Calculated properties

Crystal; System; Theory; Remark; Initial-state O 1s core-level shift (CLS) from the mean O binding energy in the defect-free film [eV]; Initial-state O 1s core-level binding energy shift relative to the same atom in the defect-free structure [eV]
low-density amorphous InGaZnO₄ (5.53 g/cm³); "O atom (bonded to 2 In, 1 Ga and 1 Zn; 3.23 Å from the defect) at an O vacancy holding one H (charge +1; as H on metal; the missing O was bonded to 3 Ga and 1 Zn; nearest metals Ga at 2.1 Å, Zn at 2.2 Å, Ga at 2.4 Å, Ga at 2.5 Å and Ga at 3.1 Å)"; r2SCAN; "not checked against measurements; a learned potential made the glass; the structure isn't a minimum in HSE06; without the cell's charged background, about 0.2 eV higher per unit of positive charge; with the core hole its sign may differ"; 0.44; 0.26